[r2SCAN ΔSCF] Ga-Zn-O in the amorphous phase (Ga:Zn at. ratio 5:1), metal atom (of those within 4 Å) whose 1s level changes most at an O vacancy (charge +2) (remark: not checked against measurements; a learned potential made the glass; some sites include a lasting rearrangement of the glass): dispersion (1 s.d.) of gallium 2p core-level shifts among the 28 such sites occupied by gallium = 0.31 eV